First-principles data

the aqueous conversion of [In(OH)(H2O)5]²⁺ (octahedral, singlet) to [In(OH)(H2O)6]²⁺ (pentagonal bipyramidal, singlet) (balanced by liquid water) was studied in r2SCAN-D4/SMD//B3LYP-D4 with no outer waters (remark: not checked against measurements), where its standard Gibbs energy change at 25 °C equals 12.9 kJ/mol. gas-phase dissociative attachment (e + HfCl3(OH) → OH⁻ + HfCl3) was studied in CCSD(T)//ωB97X-D3(BJ) (remark: not checked against measurements), where its thermochemical threshold energy at 0 K equals 4.02 eV. The band of the bend of OH bonded to two Hf (the 2nd highest in wavenumber of 5 such; 2 modes per cell) at the reacting site after the step (O)2HfCl2* + H2O → (O)2HfCl(OH)* + HCl (earlier: HfCl4 binds at O-H and loses Cl as HCl, then the grafted group loses Cl as HCl to another O-H) on hydroxylated m-HfO2(-111) with 2.3 terminal and 2.3 bridging OH groups per nm² (1.3 nm² cell) was studied in GGA-PBEsol (remark: not checked against measurements; the product may have lower forms), where its infrared intensity (per cell, field normal to the surface) equals 40 km/mol. Within GGA-PBEsol, an ordered alloy with Zn substituting for 1 of 8 Al atoms in aluminum nitride (P63mc) (wurtzite structure, neutral Al7ZnN8 cell of symmetry P3m1, in shear on (10-10) along [-12-10], other stresses relaxed) (remark: the magnetic moment jumps along the path) is found to have a true shear stress (at 1.4% shear strain) of 1.19 GPa, a true shear stress (at 3.5% shear strain) of 2.90 GPa, a true shear stress (at 7% shear strain) of 5.57 GPa, a true shear stress (at 10.5% shear strain) of 8.52 GPa, a true shear stress (at 14% shear strain) of 11.1 GPa and a true shear stress (at 17.5% shear strain) of 13.1 GPa. Within ωB97M-V//r2SCAN+rVV10, the reaction GaH(g) + H* → GaH2* (insertion in a surface bond) at a surface N atom on H-covered (000-1) surface of GaN (H on three top atoms in four, 1.05 nm² cell) (remark: not checked against measurements) is found to have an activation barrier (from the adsorbed state) of 1.58 eV, a transition-state energy (relative to the separated reactants) of 0.14 eV and a reverse barrier of 1.65 eV. Within r²SCAN, an O atom (bonded to 2 In and 2 Zn at 1.95 to 2.14 Å) in a-In–Ga–Zn–O with cation ratio In:Ga:Zn = 1:1:2 (defect-free, quenched sample 5) (remark: such values missed their lab check; a learned potential made the glass) is found to have a quadrupole coupling C_Q of ¹⁷O of -3.41 MHz and a field-gradient asymmetry η of 0.14. Within ωB97X-D3(BJ), gaseous MnI(CO)4⁻ (doublet, anion of: tetracarbonyliodomanganese) is found to have a Hirshfeld spin population on each carbonyl ligand of 0.05. Within HSE, interstitial O in loosely packed, low-density amorphous InGaZnO4 (5.53 g/cm³) (at a site where it rests at charge 0 as a peroxide ion, with O bonded to Zn at 1.89 Å, In at 2.10 Å, and O bonded to Ga at 1.88 Å, Zn at 2.13 Å) (remark: a learned potential made the glass; not checked against measurements, and a related check on crystals missed; a single hole may be bound too weakly; one site in one model; includes a lasting rearrangement of the glass) is found to have a transition level below conduction band (0/-1) of 0.49 eV, a transition level below conduction band (-1/-2) of 1.23 eV, a transition level above valence band (0/-1) of 1.91 eV and a transition level above valence band (-1/-2) of 1.18 eV. Within r2SCAN+rVV10, SiH2Cl2 adsorbed on hydroxylated hexagonal La2O3(0001), with 10.0 OH per nm² (coverage 0.83 per nm², intact) (remark: partly dissociated, with a bond stretched by over 18%; one of several forms of this termination; the surface is metastable, as it has a lower form; at best metastable, as a reacted form is lower in r2SCAN+rVV10; a bond of the surface opens) is found to have a shortest bond from adsorbate Cl to surface La of 3.08 Å, a shortest bond from adsorbate Si to surface O of 1.64 Å, a shortest hydrogen bond (O-H···Cl, from the surface's H to the acceptor) of 2.37 Å, a largest change in Si-Cl bond length on adsorption of 0.413 Å and a largest change in Si-H bond length on adsorption of -0.005 Å. Within r2SCAN on r2SCAN+rVV10 geometries, the reaction S-S + HF → S-F + H-S of one molecule with one S-S bond in non-crystalline GeS2 (at one 2.05 Å bond picked for a low transition state and as typical, with the attacked S bonded to 1 S and 1 Ge, and the leaving S to 1 S and 1 Ge at an angle of 100° to the bond) (remark: not checked against measurements; a learned potential made the glass) is found to have an energy of the molecule beside the bond before it reacts (relative to the free gas and the empty glass) of -0.26 eV. Ta(CH3C(CH2)(CH3)N)* on Si-terminated TaSi2(10-12) was studied in rev-vdW-DF2 (remark: this method missed its lab check), where its formation energy (against Ta(s), CH4(g), NH3(g) and H2(g)) equals 2.10 eV. the gas-phase reaction AlH2(Me-amd) → AlH + HMe-amd (HMe-amd: N,N'-dimethylacetamidine, Me-amd: N,N'-dimethylacetamidinate) was studied in r2SCAN-D4//PBE0-D3(BJ) (remark: not checked against measurements), where its reaction enthalpy at 298 K equals 331.6 kJ/mol. Within r2SCAN+rVV10, In cluster with 5 atoms on Ta(110) (lowest heaped or upright form) is found to have a shortest In-In distance within the cluster of 2.90 Å, a shortest distance to a surface Ta atom of 2.79 Å, a net Bader charge on the cluster of -0.76 e, a net Hirshfeld spin moment on the cluster of 0.0 μB and an adhesion energy against the free cluster frozen in this shape (positive if bound) of 9.55 eV. Within r2SCAN on r2SCAN+rVV10 geometries, the adsorbed product of the step ZnEt2 → ZnEt* + Et* on bare Mo(110) (coverage 0.89 per nm²) (remark: the product may have lower forms) is found to have a work function with the adsorbate of 4.21 eV. the MoOClI + O⁺ + 2e⁻ channel in the electron ionization of gas-phase MoO2ClI was studied in PBE0-D3(BJ)//ωB97X-D3(BJ) (remark: not checked against measurements), where its thermochemical threshold energy at 0 K equals 19.65 eV. a Pca2_1 Hf0.5Zr0.5O2 (110) slab in vacuum (8 cation layers) (polar axis c, Hf and Zr in alternate planes, with 1 H2O taken up on each face per 37 Å² cell) was studied in r2SCAN+rVV10 (remark: not checked against measurements), where its change from the bulk in the spacing between cation layers 1 and 2 (counted from the surface, mean of both faces) equals -7.5 %, its change from the bulk in the spacing between cation layers 2 and 3 (counted from the surface, mean of both faces) equals 3.3 %, its change from the bulk in the spacing between cation layers 3 and 4 (counted from the surface, mean of both faces) equals -1.9 % and its change from the bulk in the spacing between cation layers 4 and 5 (counted from the surface, mean of both faces) equals 1.0 %.